Simulation summary

amorphous Al2O3 between Mo(110) electrodes, model's 7 Mo atoms bonded to ten Mo and one O in the electrode in a stack by PBEsol on r²SCAN geometries (remark: atoms' shifts narrowly missed their lab check; one small model of the interface; the stack has a lower, rebuilt form) → mean Mo 3d XPS binding-energy shift (initial-state approximation, referenced to the mean line position inside the electrode) 0.09 eV, lowest initial-state Mo 3d chemical shift referenced to the mean peak position inside the electrode -0.03 eV, Mo 3d ΔBE (initial state, max) vs. the electrode-interior average 0.20 eV
monoclinic HfO2(010) between Mo(110) electrodes, model's 9 Mo atoms bonded to nine Mo and one O in the electrode in a stack by PBEsol on r²SCAN geometries (remark: atoms' shifts narrowly missed their lab check; one small model of the interface) → mean Mo 3d XPS binding-energy shift (initial-state approximation, referenced to the mean line position inside the electrode) -0.04 eV, lowest initial-state Mo 3d chemical shift referenced to the mean peak position inside the electrode -0.18 eV, Mo 3d ΔBE (initial state, max) vs. the electrode-interior average 0.19 eV